Ag2NiAu in P4/mmm, at 3 GPa by LDA (remark: doubtful: the average over energy may be far from the value at the Fermi level itself, and can even change the other way) -> D(E) averaged from about 0.2 eV below to about 0.2 eV above EF 0.569 states/eV per atom
Mo2SnSe4Te2 in Cm by r2SCAN+rVV10 -> D(E) averaged from about 0.2 eV below to about 0.2 eV above EF 0.297 states/eV per atom
Ga5N2Sb3 in Cm by r2SCAN -> D(E) averaged from about 0.2 eV below to about 0.2 eV above EF 0.102 states/eV per atom
Ir2NiCuAl4 in Amm2 by vdW-DF3-opt1 -> D(E) averaged from about 0.2 eV below to about 0.2 eV above EF 0.316 states/eV per atom